[r2SCAN meta-GGA] amorphous form of InGaZnO4, Zn atom (bonded to 4 O; to 5 O without the defect; 2.26 Å from the defect) at an O vacancy holding one H (charge +1; as H on metal; the missing O was bonded to 2 In and 1 Zn; nearest metals In at 2.1 Å, In at 2.1 Å, Zn at 2.3 Å, Ga at 2.9 Å and Zn at 3.1 Å) (remark: such values missed their lab check; a learned potential made the glass; the structure isn't a minimum in HSE06): C_Q(⁶⁷Zn) = -20.6 MHz, electric-field-gradient (EFG) asymmetry η = 0.56